Simulation summary

Crystal & Symmetry & System & Method & Result \\
\hline
Al₂ZnNiZr₂ & #12 & (0 1 0)-oriented surface, 3.8 Å thick layer & DFT-PBEsol & vacuum work function 4.13 eV \\
VCoSi & F-43m & neutral Co vacancy, 24-atom cell, from the pure elements & MACE-MPA-0 (machine-learned potential) & energy of formation 1.93 eV \\